Calculated properties

We ran DFT-r2SCAN on YScMo2C3 [Cm] and found that its ⟨q_Bader⟩(Y) is 1.71 e, its ⟨q_Bader⟩(Sc) is 1.68 e, its ⟨q_Bader⟩(Mo) is 0.90 e and its ⟨q_Bader⟩(C) is -1.73 e.

We ran r²SCAN+rVV10 on AgGe₂Te₄ [P4̄2m] and found that its bandgap calculated with spin–orbit coupling (SOC) is 0.00 eV.